Crystal & Symmetry & Case & Theory & Remark & Result \\
\hline
monoclinic SrCu(SO$_3$)$_2$ & C2/c & - & DFT-r2SCAN & - & mass per unit volume 3.83 g/cm^3; energy relative to the most stable decomposition products 191 meV/atom; atomisation energy per atom 4.52 eV/atom \\
CuPt-ordered In$_2$SbAs & - & - & r²SCAN+rVV10 & - & heat of formation -0.25 eV/atom \\
monoclinic ZnFe$_2$GeN$_4$ & Pc & - & DFT-r2SCAN & - & V/N 11.2 Å³ per atom \\
orthorhombic Ta$_4$Mn$_5$CoAl$_2$ (100) & Amm2 & - & DFT-r2SCAN & - & surface energy σ 2.54 J/m2 \\
Sr2Y2CP2 & P4mm & - & DFT-r2SCAN & - & mass per unit volume 3.55 g/cm^3; energy relative to the most stable decomposition products 37 meV/atom; atomisation energy per atom 4.84 eV/atom; electronic DOS g(E$_F$) 0.26 per eV per atom \\
NbV2Se6 & P-31m & - & r²SCAN+rVV10 & - & heat of formation -0.89 eV/atom \\
cubic NiPd$_2$Zn & Fm$\bar{3}$m & - & DFT-r2SCAN & - & mass per unit volume 10.41 g/cm^3; energy relative to the most stable decomposition products 78 meV/atom; atomisation energy per atom 3.86 eV/atom; electronic DOS g(E$_F$) 0.61 per eV per atom \\
cubic scandium monosilicide & Fm$\bar{3}$m & - & DFT-r2SCAN & - & heat of formation -0.38 eV/atom \\
triclinic Tl$_2$NiGeO$_5$ & P$\bar{1}$ & - & r²SCAN+U & - & mass per unit volume 7.50 g/cm^3; energy relative to the most stable decomposition products 105 meV/atom \\
monoclinic RhSiSb & C2/m & - & r²SCAN+rVV10 & - & heat of formation -0.48 eV/atom \\
CrZnP2 & P63/mmc & - & DFT-r2SCAN & - & heat of formation -0.18 eV/atom \\
Bi2NiO5 & P-1 & - & r²SCAN+U+rVV10 & the magnetic order is undecided & magnetization M 0.06 μB/atom \\
monoclinic PdSi$_6$ & Cm & - & DFT-r2SCAN & - & mass per unit volume 3.45 g/cm^3; energy relative to the most stable decomposition products 64 meV/atom; atomisation energy per atom 4.67 eV/atom; electronic DOS g(E$_F$) 0.12 per eV per atom \\
rhombohedral CaCdO$_2$ & R$\bar{3}$m & - & r²SCAN+rVV10 & - & shear modulus μ 62 GPa; Young modulus 162 GPa \\
cubic Mn$_2$WAl & Fm$\bar{3}$m & - & DFT-r2SCAN & - & shear modulus μ 79 GPa; Young modulus 203 GPa \\
tetragonal platinum(II) sulfate & P4$_2$/m & - & HSEsol & - & magnetization M 0.00 μB/atom \\
rhombohedral Co$_2$NiCu$_5$ & R$\bar{3}$m & - & DFT-r2SCAN & - & heat of formation 0.04 eV/atom \\
tetragonal CrGa$_4$Ge & I4/m & - & DFT-r2SCAN & - & V/N 17.8 Å³ per atom \\
monoclinic GaNbO$_3$ & P2$_1$/c & - & DFT-r2SCAN & - & V/N 13.2 Å³ per atom \\
triclinic Mn$_2$FeWO$_6$ & P1 & - & r²SCAN+U & - & compression modulus 146 GPa \\
ThMnZnSi & Cmcm & - & DFT-r2SCAN & - & magnetization M 0.00 μB/atom \\
orthorhombic Lu$_3$Fe$_2$Si$_2$As & Cmcm & - & DFT-r2SCAN & - & V/N 17.8 Å³ per atom \\
monoclinic Zr$_2$Nb$_2$C$_3$ & C2/m & - & r²SCAN+DMFT at 600 K with a fixed double counting, paramagnetic & - & energy gap from paramagnetic DMFT 0.0 eV; DMFT mass enhancement 1.05; γ per formula unit (DMFT) 5.1 mJ/(mol K²); maximum root-mean-square z component of the instantaneous local moment in DMFT 1.66 Bohr magnetons; largest long-time local moment (z component, paramagnetic DMFT) 0.08 Bohr magnetons \\
MgHf & P4/nmm & no spin & DFT-r2SCAN & - & heat of formation -0.01 eV/atom \\
orthorhombic TeSe$_2$ & Ama2 & light: 520, lifetime: 1, gap: HSE06, bands: semilocal & a photovoltaic cell's simulation (drift-diffusion, with HSE06's gap and AMSET on r²SCAN's bands) & - & PCE under a 520 nm laser 46.3 %; PV cell open circuit voltage under laser light (λ = 520 nm) 1.29 V; short-circuit current per unit incident power under 520 nm laser illumination 418 mA/W; FF (laser, λ = 520 nm) 86 % \\
rhombohedral NiGe$_6$ & R$\bar{3}$m & - & DFT-r2SCAN & - & energy relative to the most stable decomposition products 67 meV/atom \\
monoclinic SrLa$_2$ZnO$_5$ & P2$_1$/c & - & a learned potential, harmonic, on a structure that the potential relaxed and DFT didn't & - & lowest Γ-point optical phonon frequency from a machine-learned potential (negative if imaginary) 50 cm^-1; maximum phonon frequency at Γ from a machine-learned interatomic potential (no NAC) 636 cm^-1; MLIP-predicted frequency of the softest cell-doubling mode (negative for an unstable mode) 38 cm^-1; MLIP minimum phonon frequency ω$_{min}$ (negative if imaginary, otherwise 0) 0 cm^-1; maximum phonon frequency (machine-learning potential) 638 cm^-1; average phonon frequency from a machine-learning interatomic potential 271 cm^-1 \\
Ni2Cu3 & R-3m & - & DFT-r2SCAN & the magnetic order is undecided & maximum local moment m$_{max}$ 0.71 Bohr magnetons; μ_0M_s 0.00 T; absolute DOS spin polarization at E$_F$ 0.00 %; min(E$_{non}$-FM) − E$_{FM}$ -2 meV per magnetic atom \\
hexagonal GdCo (10$\bar{1}$3) & P6$_3$/mmc & - & DFT-r2SCAN & - & electron work function 3.13 eV \\
Mo4C & P21/c & - & DFT-r2SCAN & - & heat of formation -0.03 eV/atom \\
Ni2HfZrS6 & P312 & - & DFT-r2SCAN & - & V/N 18.9 Å³ per atom \\
monoclinic Tc(NH$_3$)$_2$O(OH)$_2$ & C2 & - & r²SCAN+rVV10 & - & compression modulus 51 GPa \\